DFT results

| crystal | symmetry | theory | mass density [g/cm3] | formation energy with respect to competing phases [meV per atom] | cohesive energy E_c [eV per atom] | density of states at the Fermi level [per eV per atom] |
|---|---|---|---|---|---|---|
| ordered Mg0.5Zn0.5Pd | P4/mmm, tetragonal | DFT (r2SCAN) | 8.50 | 14 | 3.50 | 0.23 |